First-principles data

the aqueous cleavage of the Si-N bond of Si(OPO(OH)2)(OH)2-NHSiH3 (a cluster model of nitride in phosphoric acid) by acid hydrolysis with H3O⁺, 3 further explicit waters, etchant at 1 mol/L, associative path by LC-ωPBE-D3(BJ)/SMD//B3LYP-D4 (remark: this method missed its lab check) -> ΔG of the reactant complex vs. separated reactants (25 °C) 13.4 kJ/mol, relative Gibbs energy of TS1 (Si-O formation, 25 °C, separated reactants taken as zero) 23.6 kJ/mol, free energy of intermediate 1 (adduct) at 25 °C with respect to the separated reactants 0.4 kJ/mol, relative free energy of the second transition structure (H transfer) at 25 °C, with the sum of the isolated reactants set to zero 6.6 kJ/mol, free energy of intermediate 2 (an adduct) with respect to the isolated reactants at 25 °C 2.1 kJ/mol, ΔG(TS3, Si–N cleavage) vs. separated reactants at 25 °C 23.3 kJ/mol
the aqueous oxidation of the Ga-P bond of Ga(OH)2(H2O)-PH2 (a cluster model of GaP) by Cl2, 3 further explicit waters, etchant at 1 mol/L, multistep oxidation by ωB97M-V/SMD//B3LYP-D4 (remark: this method missed its lab check; includes the metal's uptake of water; the metal may hold too few waters) -> ΔG of the reactant complex vs. separated reactants (25 °C) 4.7 kJ/mol, Gibbs energy of the first intermediate relative to the separated reactants (with the bond whole and no new group other than water on the metal after the oxidant has split, 25 °C) -201.7 kJ/mol, Gibbs energy of the second intermediate relative to the separated reactants (with the bond whole and no new group other than water on the metal after the oxidant has split, 25 °C) -222.2 kJ/mol, Gibbs energy of the third intermediate relative to the separated reactants (with the bond whole and a new group other than water on the metal after the oxidant has split, 25 °C) -234.5 kJ/mol, Gibbs free energy of the fourth transition state (Ga-P bond cleavage) relative to the separated reactants at 25 °C -228.2 kJ/mol, Gibbs free energy of the product complex relative to the separated reactants at 25 °C -339.5 kJ/mol
aqueous-phase Si–O bond scission by H3PO4 in the Si model cluster Si(SiH3)3-OH, 3 extra explicit H2O, [etchant] = 1 M, direct route, no adduct by LC-ωPBE-D3(BJ)/SMD//B3LYP-D4 (remark: this method missed its lab check) -> ΔG of the reactant complex vs. separated reactants (25 °C) 18.8 kJ/mol, Gibbs energy of the transition state relative to the separated reactants (Si-O forms, Si-O breaks and H transfer, 25 °C) 53.8 kJ/mol, Gibbs free energy of the product complex relative to the separated reactants at 25 °C 3.1 kJ/mol
the aqueous oxidation of the Ge-Ge bond of GeH(OH)2-GeH3 (a cluster model of germanium) by HO2⁻, 3 further explicit waters, etchant at 1 mol/L, multistep oxidation by LC-ωPBE-D3(BJ)/SMD//B3LYP-D4 (remark: this method missed its lab check) -> ΔG of the reactant complex vs. separated reactants (25 °C) 10.3 kJ/mol, relative Gibbs energy of TS1 (Ge-O formation, 25 °C, separated reactants taken as zero) 32.5 kJ/mol, ΔG(INT) vs. separated reactants (adduct, 25 °C) 25.6 kJ/mol, free energy of the second transition state (Ge–O bond forming, Ge–Ge and O–O bonds breaking, hydrogen transfer) with respect to the isolated reactants at 25 °C 112.2 kJ/mol, Gibbs free energy of the product complex relative to the separated reactants at 25 °C -362.1 kJ/mol
aqueous-phase rupture of the Si–O linkage in SiF3-OSiH3, a cluster mimicking SiO2, by OH⁻ in the presence of N(CH3)4⁺, microsolvated by 3 additional H2O, c(preassociated etchant) = 1 mol/L, associative path by r2SCAN-D4/SMD//B3LYP-D4 (remark: this method missed its lab check) -> ΔG of the reactant complex vs. separated reactants (25 °C) 28.1 kJ/mol, free energy of intermediate 1 (adduct) at 25 °C with respect to the separated reactants -78.0 kJ/mol, ΔG of TS2 vs. separated reactants (Si–O formation, 25 °C) -44.0 kJ/mol, free energy of intermediate 2 (an adduct) with respect to the isolated reactants at 25 °C -52.8 kJ/mol, Gibbs free energy change at 25 °C from the separated reactants to the third transition state (2 H transfers) -17.8 kJ/mol, Gibbs energy ΔG at 25 °C of the third intermediate (an adduct) referenced to infinitely separated reactants -29.9 kJ/mol
the aqueous cleavage of the Si-Si bond of SiH2F-SiH3 (a cluster model of silicon) by HF, 3 further explicit waters, etchant at 1 mol/L, associative path by LC-ωPBE-D3(BJ)/SMD//B3LYP-D4 (remark: this method missed its lab check) -> ΔG of the reactant complex vs. separated reactants (25 °C) 25.7 kJ/mol, relative Gibbs energy of TS1 (Si-F formation, 25 °C, separated reactants taken as zero) 29.3 kJ/mol, ΔG(INT) vs. separated reactants (adduct, 25 °C) 28.7 kJ/mol, TS2 free energy referenced to the infinitely separated reactants (Si–Si bond rupture and H transfer, 25 °C) 98.2 kJ/mol, Gibbs free energy of the product complex relative to the separated reactants at 25 °C -88.0 kJ/mol
aqueous GeH2(SiH3)-OH + HF + H3O⁺ reaction (Ge–O cleavage, SiGe cluster model), microsolvated by 3 additional H2O, c(preassociated etchant) = 1 mol/L, associative path by ωB97M-V/SMD//B3LYP-D4 (remark: this method missed its lab check) -> ΔG of the reactant complex vs. separated reactants (25 °C) 15.2 kJ/mol, ΔG(INT) vs. separated reactants (adduct, 25 °C) 3.8 kJ/mol, Gibbs free energy of the product complex relative to the separated reactants at 25 °C -1.0 kJ/mol
SiH3–GeH3 + H2O (aqueous Si–Ge cleavage, SiGe cluster model), model with 3 extra explicit waters, reacting directly in pure water without forming an adduct by DLPNO-CCSD(T)/CBS//B3LYP-D4 plus ωB97M-V/SMD solvation (remark: this method missed its lab check) -> ΔG of the reactant complex vs. separated reactants (25 °C) 23.3 kJ/mol, Gibbs energy of the first transition state relative to the separated reactants (Si-O forms, Si-Ge breaks and 2 H transfers, 25 °C) 121.2 kJ/mol, ΔG(separated reactants → intermediate) at 25 °C, with the bond cleaved and a new substituent on the central atom 100.9 kJ/mol, Gibbs free energy of the product complex relative to the separated reactants at 25 °C -36.5 kJ/mol
the aqueous cleavage of the Zr-O bond of Zr(OH)3-OZr(OH)3 (a cluster model of ZrO2) by two HF, 3 further explicit waters, etchant at 1 mol/L, its parts already together, a path on which the metal first binds the new group by PBE0-D3(BJ)/SMD//B3LYP-D4 (remark: this method missed its lab check; includes the metal's uptake of water; the metal may hold too few waters; forms with a further bridge, which can be much lower, were left out) -> ΔG of the reactant complex vs. separated reactants (25 °C) -54.6 kJ/mol, ΔG_TS1 referenced to the separate reactants (Zr–F bond making and H transfer, T = 25 °C) -39.1 kJ/mol, ΔG for forming the first intermediate, with the bond unbroken and a new non-water ligand on the metal, from the separate reactants at 25 °C -105.7 kJ/mol, G_rel of TS2 (Zr–F forming, 2 × H transfer, 25 °C, zero at isolated reactants) -77.3 kJ/mol, ΔG(separated reactants → Int2) at 25 °C, with the bond still intact and a new ligand other than water on the metal -148.6 kJ/mol, Gibbs free energy change at 25 °C from the separated reactants to the third transition state (2 H transfers) -100.4 kJ/mol
H2O2-mediated Ti–O bond scission in the TiO2 model cluster Ti(OH)2F-OTi(OH)3 in water without cleavage of the etchant's O–O bond, 3 additional explicit H₂O, etchant at 1 mol L⁻¹, path starting with binding of the new group at the metal center by LC-ωPBE-D3(BJ)/SMD//B3LYP-D4 (remark: this method missed its lab check; includes the metal's uptake of water; the metal may hold too few waters; forms with a further bridge, which can be much lower, were left out) -> ΔG of the reactant complex vs. separated reactants (25 °C) 11.6 kJ/mol, relative Gibbs energy of TS1 (Ti-O formation, 25 °C, separated reactants taken as zero) 19.3 kJ/mol, ΔG for forming the first intermediate, with the bond unbroken and a new non-water ligand on the metal, from the separate reactants at 25 °C 8.3 kJ/mol, relative free energy of the second transition structure (H transfer) at 25 °C, with the sum of the isolated reactants set to zero 18.7 kJ/mol, ΔG(separated reactants → Int2) at 25 °C, with the bond still intact and a new ligand other than water on the metal 8.2 kJ/mol, G(INT3) − G(separated reactants) at 25 °C with the bond intact and a new non-water group bound to the metal -44.3 kJ/mol
the aqueous cleavage of the Si-H bond of Si(SiH3)(CH3)(OH)-H (a cluster model of silicon with carbon) by OH⁻, 3 further explicit waters, etchant at 1 mol/L, associative path by LC-ωPBE-D3(BJ)/SMD//B3LYP-D4 (remark: this method missed its lab check) -> ΔG of the reactant complex vs. separated reactants (25 °C) -3.4 kJ/mol, relative Gibbs energy of TS1 (Si-O formation, 25 °C, separated reactants taken as zero) 52.6 kJ/mol, ΔG(INT) vs. separated reactants (adduct, 25 °C) 35.7 kJ/mol, TS2 free energy referenced to the infinitely separated reactants (Si–H bond rupture and 2-fold H transfer, 25 °C) 56.4 kJ/mol, Gibbs free energy of the product complex relative to the separated reactants at 25 °C -75.4 kJ/mol
the aqueous cleavage of the Ge-Ge bond of Ge(GeH3)(OH)2-GeH3 (a cluster model of germanium) by water (helped by ethylenediamine), 3 further explicit waters, etchant at 1 mol/L, associative path by PBE0-D3(BJ)/SMD//B3LYP-D4 (remark: this method missed its lab check) -> ΔG of the reactant complex vs. separated reactants (25 °C) 11.1 kJ/mol, free energy of intermediate 1 (adduct) at 25 °C with respect to the separated reactants 52.7 kJ/mol, ΔG‡ of TS2 (Ge–Ge scission, 25 °C) measured from the separated reactants 79.5 kJ/mol, ΔG of the second intermediate vs. separated reactants (bond broken, new group bound to the center, 25 °C) 60.3 kJ/mol, free energy of the H-transfer transition state TS3 relative to the isolated reactants at 25 °C 83.2 kJ/mol, Gibbs free energy of the product complex relative to the separated reactants at 25 °C 13.6 kJ/mol
cleavage of the Ge–Si bond by aqueous OH⁻ in the GeHF2-SiH3 cluster model of SiGe, 3 additional explicit water molecules, 1 M etchant, associative mechanism by DLPNO-CCSD(T)/CBS//B3LYP-D4 plus ωB97M-V/SMD solvation (remark: this method missed its lab check) -> ΔG of the reactant complex vs. separated reactants (25 °C) 35.1 kJ/mol, free energy of intermediate 1 (adduct) at 25 °C with respect to the separated reactants -42.1 kJ/mol, ΔG of the second intermediate vs. separated reactants (bond broken, new group bound to the center, 25 °C) 82.2 kJ/mol, Gibbs free energy of the product complex relative to the separated reactants at 25 °C -72.5 kJ/mol
Si(OSiH3)(SiH3)2-H + HF2⁻ (Si-H cleavage in water, Si native oxide cluster model), 3 additional explicit water molecules, 1 M etchant, associative mechanism by PBE0-D3(BJ)/SMD//B3LYP-D4 (remark: this method missed its lab check) -> ΔG of the reactant complex vs. separated reactants (25 °C) 34.7 kJ/mol, ΔG(INT) vs. separated reactants (adduct, 25 °C) 38.4 kJ/mol, Gibbs energy of the second transition state relative to the separated reactants (Si-F forms, Si-H breaks and H transfer, 25 °C) 67.7 kJ/mol, Gibbs free energy of the product complex relative to the separated reactants at 25 °C -51.4 kJ/mol
the aqueous cleavage of the Si-Si bond of SiH(OSiH3)2-SiH3 (a cluster model of silicon's native oxide) by water, 3 further explicit waters, in pure water, associative path by ωB97M-V/C-PCM//B3LYP-D4 (remark: this method missed its lab check) -> ΔG of the reactant complex vs. separated reactants (25 °C) 33.0 kJ/mol, Gibbs free energy of the first transition state (Si-O bond formation and 2 H transfers) relative to the separated reactants at 25 °C 92.6 kJ/mol, free energy of intermediate 1 (adduct) at 25 °C with respect to the separated reactants 85.4 kJ/mol, ΔG‡ of TS2 (Si–Si scission, 25 °C) measured from the separated reactants 111.2 kJ/mol, ΔG of the second intermediate vs. separated reactants (bond broken, new group bound to the center, 25 °C) 76.9 kJ/mol, Gibbs free energy of the product complex relative to the separated reactants at 25 °C -101.7 kJ/mol
aqueous-phase oxidation of Si(OH)F2-H at the Si-H bond by the HO2⁻ anion, 3 extra explicit H2O, [etchant] = 1 M, multistep oxidation pathway by LC-ωPBE-D3(BJ)/SMD//B3LYP-D4 (remark: this method missed its lab check) -> ΔG of the reactant complex vs. separated reactants (25 °C) -26.0 kJ/mol, ΔG(INT) vs. separated reactants (adduct, 25 °C) -40.5 kJ/mol, Gibbs free energy of TS2 (H–O formation, Si–H and O–O cleavage, H transfer) relative to the separated reactants at 25 °C 53.3 kJ/mol, Gibbs free energy of the product complex relative to the separated reactants at 25 °C -495.0 kJ/mol
oxidation of the Ge–Si bond in the SiGe cluster model GeHF2-SiH3 by H2O2 in aqueous solution, 3 extra explicit H2O, [etchant] = 1 M, multistep oxidation pathway by ωB97M-V/C-PCM//B3LYP-D4 (remark: this method missed its lab check) -> ΔG of the reactant complex vs. separated reactants (25 °C) 16.9 kJ/mol, ΔG(IM1) vs. separated reactants (bond intact, 25 °C) 49.4 kJ/mol, free-energy change at 25 °C from the separated reactants to the second intermediate (in which the bond is broken and the site left vacant) 28.7 kJ/mol, Gibbs energy of the third transition state relative to the separated reactants (Ge-O forms, O-O breaks and H transfer, 25 °C) 83.7 kJ/mol, Gibbs free energy of the product complex relative to the separated reactants at 25 °C -438.2 kJ/mol
attack of OH⁻ in water that breaks the Si-Si bond of Si(OSiH3)3-SiH3 (a model cluster for native-oxide-covered silicon), 3 additional explicit water molecules, 1 M etchant, associative mechanism by r2SCAN-D4/SMD//B3LYP-D4 (remark: this method missed its lab check) -> ΔG of the reactant complex vs. separated reactants (25 °C) 38.3 kJ/mol, ΔG_TS1 referenced to the separate reactants (Si–O bond making and H transfer, T = 25 °C) 36.2 kJ/mol, free energy of intermediate 1 (adduct) at 25 °C with respect to the separated reactants 4.3 kJ/mol, ΔG‡ of TS2 (Si–Si scission, 25 °C) measured from the separated reactants 32.7 kJ/mol, ΔG of the second intermediate vs. separated reactants (bond broken, new group bound to the center, 25 °C) -13.3 kJ/mol, Gibbs free energy of the product complex relative to the separated reactants at 25 °C -125.6 kJ/mol
solution-phase oxidation by HO2⁻ of the Si–Si linkage in SiH2(OH)–SiH2SiH3 (a cluster mimicking silicon, with water as solvent), 3 extra explicit H2O, [etchant] = 1 M, multistep oxidation pathway by LC-ωPBE-D3(BJ)/SMD//B3LYP-D4 (remark: this method missed its lab check) -> ΔG of the reactant complex vs. separated reactants (25 °C) -4.7 kJ/mol, relative Gibbs energy of TS1 (Si-O formation, 25 °C, separated reactants taken as zero) 23.2 kJ/mol, ΔG(INT) vs. separated reactants (adduct, 25 °C) -0.5 kJ/mol, free energy of the second transition state (Si–O bond forming, Si–Si and O–O bonds breaking, hydrogen transfer) with respect to the isolated reactants at 25 °C 39.7 kJ/mol, Gibbs free energy of the product complex relative to the separated reactants at 25 °C -524.4 kJ/mol
aqueous Si-O bond rupture in the Si(NHSiH3)(OSiH3)(OH)-OSiH3 cluster model of Si oxynitride with OH⁻ as the etching species, 3 additional explicit water molecules, 1 M etchant, associative mechanism by ωB97M-V/SMD//B3LYP-D4 (remark: this method missed its lab check) -> ΔG of the reactant complex vs. separated reactants (25 °C) -10.0 kJ/mol, ΔG_TS1 referenced to the separate reactants (Si–O bond making and H transfer, T = 25 °C) 35.3 kJ/mol, ΔG(INT) vs. separated reactants (adduct, 25 °C) -2.3 kJ/mol, ΔG of TS2 vs. separated reactants (Si–O cleavage, 25 °C) 24.3 kJ/mol, Gibbs free energy of the product complex relative to the separated reactants at 25 °C -8.3 kJ/mol
Ge–O bond cleavage in Ge(OH)2F-OGe(OH)3 (a cluster model of GeO2) by HF in aqueous solution, 3 additional explicit water molecules, 1 M etchant, associative mechanism by r2SCAN-D4/SMD//B3LYP-D4 (remark: this method missed its lab check) -> ΔG of the reactant complex vs. separated reactants (25 °C) 2.7 kJ/mol, ΔG_TS1 referenced to the separate reactants (Ge–F bond making and H transfer, T = 25 °C) 8.4 kJ/mol, free energy of intermediate 1 (adduct) at 25 °C with respect to the separated reactants -12.8 kJ/mol, free energy of intermediate 2 (an adduct) with respect to the isolated reactants at 25 °C -9.8 kJ/mol, TS3 free energy referenced to the free reactants (Ge-O bond making, 25 °C) 7.3 kJ/mol, Gibbs energy ΔG at 25 °C of the third intermediate (an adduct) referenced to infinitely separated reactants -11.5 kJ/mol
acidic hydrolysis of the Si-Si bond of Si(OH)3-SiH3 (Si cluster model) by H3O⁺(aq), 3 additional explicit water molecules, 1 M etchant, associative mechanism by r2SCAN-D4/SMD//B3LYP-D4 (remark: this method missed its lab check; probably too high, as the hydronium must stay beside the bond) -> ΔG of the reactant complex vs. separated reactants (25 °C) 22.2 kJ/mol, ΔG_TS1 referenced to the separate reactants (Si–O bond making and H transfer, T = 25 °C) 79.7 kJ/mol, ΔG(INT) vs. separated reactants (adduct, 25 °C) 75.0 kJ/mol, TS2 free energy relative to the sum of the isolated reactants (Si-Si breaking, transfer of 3 H, T = 25 °C) 135.2 kJ/mol, Gibbs free energy of the product complex relative to the separated reactants at 25 °C -68.4 kJ/mol
the aqueous cleavage of the V-O bond of VO(OH)2-OVO(OH)2 (a cluster model of V2O5) by H3PO4, 3 further explicit waters, etchant at 1 mol/L, a path on which the metal first binds the new group by ωB97M-V/C-PCM//B3LYP-D4 (remark: this method missed its lab check; includes the metal's uptake of water; the metal may hold too few waters; forms with a further bridge, which can be much lower, were left out) -> ΔG of the reactant complex vs. separated reactants (25 °C) 47.0 kJ/mol, relative Gibbs energy of TS1 (V-O formation, 25 °C, separated reactants taken as zero) 45.6 kJ/mol, ΔG for forming the first intermediate, with the bond unbroken and a new non-water ligand on the metal, from the separate reactants at 25 °C 9.9 kJ/mol, ΔG(separated reactants → Int2) at 25 °C, with the bond still intact and a new ligand other than water on the metal 53.1 kJ/mol, ΔG(TS3, V–O cleavage) vs. separated reactants at 25 °C 52.5 kJ/mol, Gibbs free energy of the product complex relative to the separated reactants at 25 °C 48.2 kJ/mol
wet-etch step in which aqueous Cl⁻ breaks the Ga-N bond of the GaN cluster model Ga(OH)2(H2O)-NHGa(OH)2(H2O), 3 additional explicit H₂O, etchant at 1 mol L⁻¹, path starting with binding of the new group at the metal center by PBE0-D3(BJ)/SMD//B3LYP-D4 (remark: this method missed its lab check; includes the metal's uptake of water; the metal may hold too few waters; forms with a further bridge, which can be much lower, were left out) -> ΔG of the reactant complex vs. separated reactants (25 °C) -6.5 kJ/mol, Gibbs free energy of the intermediate (bond intact, new non-water ligand on the metal) relative to the separated reactants at 25 °C -16.5 kJ/mol, ΔG of TS2 vs. separated reactants (Ga–N cleavage, 25 °C) 40.4 kJ/mol, Gibbs free energy of the product complex relative to the separated reactants at 25 °C -30.5 kJ/mol
H3PO4-promoted aqueous hydrolysis of the B–O bond in the borosilicate glass model cluster BF2–OSi(OH)3, 3 additional explicit water molecules, 1 M etchant, associative mechanism by ωB97M-V/SMD//B3LYP-D4 (remark: this method missed its lab check) -> ΔG of the reactant complex vs. separated reactants (25 °C) 13.9 kJ/mol, free energy of intermediate 1 (adduct) at 25 °C with respect to the separated reactants -17.5 kJ/mol, free energy of intermediate 2 (an adduct) with respect to the isolated reactants at 25 °C -5.8 kJ/mol, ΔG(TS3, B–O cleavage) vs. separated reactants at 25 °C 14.1 kJ/mol, Gibbs free energy of the product complex relative to the separated reactants at 25 °C -20.8 kJ/mol
Ge–Si bond cleavage in GeH2(SiH3)-SiH3 (a cluster model of SiGe) by NH3 in aqueous solution, 3 extra explicit H2O, [etchant] = 1 M, direct route, no adduct by ωB97M-V/SMD//B3LYP-D4 (remark: this method missed its lab check) -> ΔG of the reactant complex vs. separated reactants (25 °C) 28.0 kJ/mol, ΔG(separated reactants → intermediate) at 25 °C, with the bond cleaved and a new substituent on the central atom 159.8 kJ/mol, G_rel of the 2nd TS (2 H transfers, T = 25 °C, zero at isolated reactants) 176.1 kJ/mol, Gibbs free energy of the product complex relative to the separated reactants at 25 °C 39.3 kJ/mol
aqueous cleavage of the Si-Si bond of SiH2(OH)-SiH2PH2 (a cluster model of phosphorus-doped silicon) by OH⁻, 3 additional explicit water molecules, 1 M etchant, associative mechanism by DLPNO-CCSD(T)/CBS//B3LYP-D4 plus ωB97M-V/SMD solvation (remark: this method missed its lab check) -> ΔG of the reactant complex vs. separated reactants (25 °C) -16.8 kJ/mol, Gibbs free energy of the first transition state (Si-O bond formation and 2 H transfers) relative to the separated reactants at 25 °C 43.8 kJ/mol, free energy of intermediate 1 (adduct) at 25 °C with respect to the separated reactants 18.3 kJ/mol, ΔG of the second intermediate vs. separated reactants (bond broken, new group bound to the center, 25 °C) -9.3 kJ/mol, free energy of the H-transfer transition state TS3 relative to the isolated reactants at 25 °C 1.3 kJ/mol, Gibbs free energy of the product complex relative to the separated reactants at 25 °C -101.8 kJ/mol
aqueous cleavage of the Ge-Ge bond of Ge(GeH3)(OH)2-GeH3 (a cluster model of germanium) by HF with acetic acid, microsolvated by 3 additional H2O, c(preassociated etchant) = 1 mol/L, associative path by PBE0-D3(BJ)/SMD//B3LYP-D4 (remark: this method missed its lab check) -> ΔG of the reactant complex vs. separated reactants (25 °C) 7.6 kJ/mol, Gibbs free energy of the first transition state (Ge-F bond formation and 2 H transfers) relative to the separated reactants at 25 °C 51.0 kJ/mol, free energy of intermediate 1 (adduct) at 25 °C with respect to the separated reactants 12.8 kJ/mol, TS2 free energy referenced to the infinitely separated reactants (Ge–Ge bond rupture and H transfer, 25 °C) 128.6 kJ/mol, ΔG of the second intermediate vs. separated reactants (bond broken, new group bound to the center, 25 °C) 118.3 kJ/mol, Gibbs free energy change at 25 °C from the separated reactants to the third transition state (2 H transfers) 122.6 kJ/mol
Si–H bond scission by H3PO4(aq) in the SiH(SiH3)2–H cluster model of Si, 3 extra explicit H2O, [etchant] = 1 M, direct route, no adduct by LC-ωPBE-D3(BJ)/SMD//B3LYP-D4 (remark: this method missed its lab check) -> ΔG of the reactant complex vs. separated reactants (25 °C) 29.8 kJ/mol, free energy change at 25 °C from the separate reactants to the transition state for Si-O bond making, Si-H bond breaking and 2 H transfers 110.5 kJ/mol, Gibbs free energy of the product complex relative to the separated reactants at 25 °C -22.0 kJ/mol
splitting of the Si–Si bond of the SiGe model cluster SiH(GeH3)2-SiH3 with water as both reactant and solvent, model with 3 extra explicit waters, reacting directly in pure water without forming an adduct by LC-ωPBE-D3(BJ)/SMD//B3LYP-D4 (remark: this method missed its lab check) -> ΔG of the reactant complex vs. separated reactants (25 °C) 18.7 kJ/mol, first-step activation free energy measured from the separated reactants (Si–O formation with Si–Si scission and H transfer, 25 °C) 161.0 kJ/mol, ΔG(separated reactants → intermediate) at 25 °C, with the bond cleaved and a new substituent on the central atom 143.8 kJ/mol, Gibbs free energy of the product complex relative to the separated reactants at 25 °C -28.7 kJ/mol
Si-O bond-breaking step in wet etching of low-k SiCOH (modeled by the Si(CH3)3-OSiH3 cluster) by aqueous H2PO4⁻, 3 extra explicit H2O, [etchant] = 1 M, direct route, no adduct by ωB97M-V/SMD//B3LYP-D4 (remark: this method missed its lab check) -> ΔG of the reactant complex vs. separated reactants (25 °C) 21.5 kJ/mol, Gibbs energy of the transition state relative to the separated reactants (Si-O forms and Si-O breaks, 25 °C) 115.0 kJ/mol, Gibbs free energy of the product complex relative to the separated reactants at 25 °C 13.3 kJ/mol
Ga(OH)2(H2O)-OZn(OH)(H2O)2 + HF reaction in water (Ga-O cleavage, cluster model of In, Ga, Zn or Sn oxide, e.g. IGZO, ITO), 3 additional explicit H₂O, etchant at 1 mol L⁻¹, path starting with binding of the new group at the metal center by ωB97M-V/SMD//B3LYP-D4 (remark: this method missed its lab check; includes the metal's uptake of water; the metal may hold too few waters; forms with a further bridge, which can be much lower, were left out) -> ΔG of the reactant complex vs. separated reactants (25 °C) -22.2 kJ/mol, relative Gibbs energy of TS1 (Ga-F formation, 25 °C, separated reactants taken as zero) 2.8 kJ/mol, Gibbs free energy of the intermediate (bond intact, new non-water ligand on the metal) relative to the separated reactants at 25 °C -20.2 kJ/mol, ΔG of TS2 vs. separated reactants (Ga–O cleavage, 25 °C) 2.4 kJ/mol, Gibbs free energy of the product complex relative to the separated reactants at 25 °C -14.4 kJ/mol